With r²SCAN-D4//ωB97X-D3(BJ), we obtain for the gas-phase electron–GeOI collision process yielding the GeI⁺ fragment ion, a neutral O atom and 2 free electrons (remark: not checked against measurements) a thermochemical threshold at 0 K of 11.68 eV.

Calculations on Ga/Ta co-doped tetragonal ZrO₂ (P42/nmc) with 3.12% Ga and 3.12% Ta on the cation sites (stress-free, Zr₃₀GaTaO₆₄ SQS supercell, one configuration) with HSE06 on r²SCAN+rVV10 geometries (remark: the same calculation in r2SCAN+rVV10 missed its lab check) yield a relative energy with respect to the ferroelectric Pca2_1 phase of 16.5 meV per formula unit.

With ωB97X-D3(BJ), we obtain for gaseous P(SiH3)3⁻ (doublet, anion of: tris(silyl)phosphine) (remark: the ion is at best metastable) a zero-point energy correction of 2.038 eV.

Calculations on Zn-Zr codoped zincblende GaN with 8.33% and 8.33% of the cations replaced, respectively (stress-free, Ga₄₀Zn₄Zr₄N₄₈ SQS supercell, one configuration) with DFT (r2SCAN) (remark: not checked against measurements) yield a relative energy with respect to the wurtzite phase of 10.1 meV per formula unit.

Calculations on Ca-doped rocksalt ZnO with 4.17% of the cation sites substituted (stress-free, Zn₄₆Ca₂O₄₈ SQS supercell, one configuration) with r²SCAN+rVV10 yield a volume per cation of 19.55 Å^3.

Calculations on diethylzinc adsorbed on a full inhibitor layer of (dimethylamino)trimethylsilane (bound by SiMe3(NMe2) → SiC5H14N* + ½ H2; 2.0 per nm²), less one molecule per cell, on Mo(110) (clean surface) (surface cell area 1.54 nm²) with r²SCAN+rVV10 (remark: not checked against measurements) yield a non-dissociative adsorption energy (negative if bound) of -2.04 eV.

With PBEsol on r²SCAN geometries, we obtain for vacancy-mediated migration of aluminum in Mo₂N (space group I4₁/amd, #141) (Mo-site substitutional–vacancy pair, vacancy also on the Mo site) (remark: not checked against measurements; the host's order may not be its lowest; the perfect host can distort, which makes this less sure; may not be converged with the cell's size) a binding energy of the solute–vacancy pair (positive values mean binding) of 0.01 eV.

With r²SCAN+rVV10, we obtain for polar Pca2₁ ZrO₂ containing Ba on 3.12% of cation sites together with compensating O-site vacancies on 1.56% of O sites (coherent with the (111) plane of the polar phase at +3% biaxial strain, in its own most stable orientation, one SQS supercell (Zr₃₁BaO₆₃)) (remark: not checked against measurements) a relative energy (polar Pca2_1 film = 0) of 0.0 meV per formula unit.

Calculations on a gadolinium-on-germanium substitution in cristobalite-like germanium diselenide (space group I-42d, no. 122) with r²SCAN+rVV10 with HSE06 band edges + a polaron self-interaction correction (remark: not converged with the cell's size; a charge may not be stable; such peaks were too low in GaN; this method missed its lab check on levels) yield an emission maximum assuming radiative electron capture by a center of charge 0 of 1.27 eV.

Calculations on InGaZnO₄ (space group R3m) doped with 1.4×10²¹ cm⁻³ Ta on 11.1% of the In sites (Ga/Zn layer-ordered crystal, periodic neutral dopants, pristine r2SCAN cell, no SOC) with HSE06 on r²SCAN geometries (remark: not checked against measurements) yield a M_rms·V_cell for dopant scattering of electrons (q = 0.73 Å⁻¹, states 1.51 eV from Ec) of 37 eV Å³.

With DD-PBE0 on HSE06 geometries, we obtain for substitutional germanium on the zirconium site (Ge_{Zr}) in baddeleyite (ZrO₂) (charge -1, spin 1/2, about C1 symmetry, nucleus: Zr with 7 O at 2.04 to 2.28 Å, 3.65 Å from the atom with the most spin) (remark: this charge is never the stable one; the isotropic part is numerically unsure by about 3 MHz; the isotropic part lacks core polarization) a ⁹¹Zr Fermi contact term A_iso of -7.12 MHz.

With PBEsol on rescaled r²SCAN geometries (VASP), we obtain for interstitial Ag at the intrinsic stacking fault on (111) in Si (space group Fd-3m) (charge +1) (remark: not checked against measurements) a segregation energy at the lowest-energy site in the fault (negative = bound) of -0.217 eV.

Calculations on scandium-doped wurtzite AlN (45.8% of cation sites) (stress-free, Al₂₆Sc₂₂N₄₈ SQS supercell, one configuration) with DFT (r2SCAN) yield a static dielectric tensor component ε11 = ε22 at constant strain (3 ∥ c) of 10.02 and an ε33^S (static) of 15.14.

With r²SCAN+rVV10, we obtain for wurtzite Ga0.75Sc0.25N with B on 2.08% of the cation sites (stress-free, one quasi-random Ga35Sc12BN48 cell, uniform polarization reversal through the layered hexagonal structure) a Ps along c (ΔP/2) of 121.4 μC/cm², a mean anion–cation relative displacement of 1.194 angstrom and an anion effective charge Z_eff averaged over its displacement of -3.01 e.

Calculations on the gas-phase reaction Rh(allyl)(CO)3 → Rh(allyl)(CO)2 + CO with r²SCAN-D4//PBE0-D3(BJ) (remark: not checked against measurements) yield a DH_298 (bond dissociation enthalpy) of 62.4 kJ mol⁻¹.

Calculations on Pb₂P₃O₁₀ (space group Cm, #8) (r²SCAN meta-GGA geometry, axes labelled b, a, c from longest to shortest) with LAK + Boltzmann transport with a constant mean free path (remark: the same calculation in r2SCAN missed its lab check; a component's sign depends on the scattering that is assumed; so anisotropic that a polycrystal's value can lie far from the mean) yield an ordinary Hall effect (OHE) coefficient averaged over orientations at 295 K (weak field, negative for electrons) of 5.14 ×10⁻¹⁰ m³/C.

With hybrid DFT (HSE06), we obtain for an oxygen–aluminum divacancy (V_{O}–V_{Al}) in rhombohedral LaAlO₃ (space group R3̄c, #167) (global-minimum configuration found for each charge state) (remark: rough, as the host's stress is far from linear; not checked against measurements) a pressure coefficient of the (-1/-2) transition level relative to the valence band maximum of 7 meV/GPa and a d(EC − ET)/dp, -1/-2 level of -16 meV/GPa.

With DD-PBE0, we obtain for interstitial F in amorphous In-Ga-Zn oxide (In:Ga:Zn = 10:1:1) (at a site where it rests at charge -1 as a fluoride ion, with F bonded to In at 2.03 Å, In at 2.08 Å, Fermi level at the conduction band minimum, against ½F2) (remark: a learned potential made the glass; not checked against measurements; one site in one model) a charged-state formation energy (q = -1) of -3.05 eV.

Calculations on the N vacancy in wurtzite GaN (space group P6₃mc, #186) (q = +3, defect density 1×10²⁰ cm⁻³, without phonon-carrier scattering) with HSE06 (partly with r²SCAN force constants) + T-matrix and Boltzmann transport (remark: the same calculation in r2SCAN missed its lab check on dopants that give free carriers; the defect's scattering is probably a little low; a lower structure may have been missed; this charge state may not be the stable one) yield a 300 K lattice thermal conductivity k⊥c of 98.2 W/mK and a lattice thermal conductivity along the c axis at 300 K of 92.8 W/mK.

With harmonic transition-state theory on optB88-vdW//rev-vdW-DF2, we obtain for CH₂CHCH₂O* + O* -> CH₂CHCHO* + OH* on Cu (111) (remark: the same calculation in rev-vdW-DF2 missed its lab check on barriers) a log10 of the forward rate constant in s⁻¹ at 200 °C, per site at unit coverages of 5.9, a log10 of the forward rate constant in s⁻¹ at 300 °C, per site at unit coverages of 7.1, a log10 of the forward rate constant in s⁻¹ at 400 °C, per site at unit coverages of 7.9 and a log10 of the reverse rate coefficient in s⁻¹ per surface site at 300 °C, for unit coverages of the reacting species of 3.7.

Calculations on the reaction Si-C + H2 → Si-H + H-C of one molecule with one Si-C bond in non-crystalline SiOCN with 11 atom % H (represented by Si₄₀O₄₀N₁₈C₁₀H₁₄) (at one 1.83 Å bond picked as typical, with the attacked Si bonded to 1 O, 1 N and 2 C, and the leaving C to 4 Si at angles of 105°, 107° and 117° to the bond) with transition-state theory on r²SCAN+rVV10 (remark: not checked against measurements; the glass is a bond-switching model; other bonds change too; no tunnelling or back reaction) yield a log10 prefactor (s⁻¹, incl. ZPE term, 900 °C) of 9.1.

Calculations on the reaction O-H* + butanal → O-(butanal·H)* on O-terminated TiN(111) with 1 ML O on the sites of the next N layer and H on 1/3 of the O atoms (0.93 nm² supercell, gas pressure 10 Pa) with transition-state theory on r²SCAN+rVV10 (remark: this method missed its lab check on sticking probabilities) yield an Arrhenius Ea of the reaction from the adsorbed state at 250 °C of 0.34 eV, a log10 of the prefactor of the reaction from the adsorbed state in s⁻¹ at 250 °C of 11.6, a lg(k/s⁻¹) for the reaction starting from the adsorbed state, 250 °C of 8.3, a log10 of the reverse rate constant in s⁻¹ at 250 °C of 9.8 and a log10(forward TOF / s⁻¹) at 250 °C, without the back reaction of 2.0.

Calculations on the initial uptake of bis(ethylcyclopentadienyl)ruthenium after the inhibitor bis(dimethylamino)dimethylsilane (100 Pa; a full layer wherever it stays) on bare Mo(110) versus methylated amorphous SiO₂ (SiOCH model) with 2.8 Si-CH₃ per nm² and 1.4 OH per nm² (p_precursor = 10 Pa) with transition-state theory on r²SCAN+rVV10 (no better than guessing on published processes) (remark: this method missed its lab check on sticking probabilities; first steps on ideal surfaces, not a film's selectivity; one patch of a glass that a learned potential made; the slab may have a lower form; this approach missed its lab check on selectivity; uptake on Mo(110) may be too high; uptake on SiOCH may be too high) yield a log10 of the uptake rate ratio of Mo(110) to SiOCH at 150 °C of 21.7, a log10 of the uptake rate ratio of Mo(110) to SiOCH at 250 °C of 16.4 and a log10 of the uptake rate ratio of Mo(110) to SiOCH at 350 °C of 13.1.

With PBE0-D3(BJ), we obtain for gaseous BH2OC(CH3)(CHC(CH3)(O)) a static dipole moment of 5.04 D, an E_HOMO of -6.92 eV, a calculated E_LUMO − E_HOMO of 5.00 eV, a zero-point energy of 359.2 kJ mol⁻¹ and a S°(298 K) of 371 J/(mol K).